Simulation summary

ordered InAs$_{0.25}$P$_{0.75}$ in Cm by PET-OMat-S (machine-learned potential) => formation energy -0.22 eV/atom
Ag2 Br4 Pb1 in C2/m by LAK (remark: doubtful: it includes the strain energy of another functional's geometry) => formation energy -0.94 eV/atom
W2CSi in Imm2 by vdW-DF2 => formation energy 0.37 eV/atom
Co1 In2 Pd1 Ti2 Zn2 in P-4m2 by DFT-PBEsol => formation energy -0.27 eV/atom
ordered SrAl$_{0.5}$In$_{1.5}$ in Cm by DFT-PBEsol => formation energy -0.44 eV/atom
W2MoSiC4 in P3m1 by DFT-PBEsol => formation energy 0.39 eV/atom
As1 Bi3 Se3 Te3 in R3m by BEEF-vdW => formation energy -0.25 eV/atom
H1 Na1 Se1 in Ama2 by DFT (r2SCAN) => formation energy -0.70 eV/atom [expt.: H1 Na1 Se1 (phase not stated): formation enthalpy -27.8 kcal/mol (298 K)]
Hf5 Te1 in C2/m by DFT (r2SCAN) => formation energy -0.16 eV/atom
Ni1 Si1 V1 in Imma by hybrid DFT (HSE06) => formation energy -0.56 eV/atom
Cl2 Co1 O2 Sr2 in I4/mmm by optB86b-vdW (remark: doubtful: it includes the strain energy of another functional's geometry) => formation energy -2.32 eV/atom
Ca3MgC4N8 in R-3m by PET-OMAD-S (machine-learned potential) => formation energy -0.88 eV/atom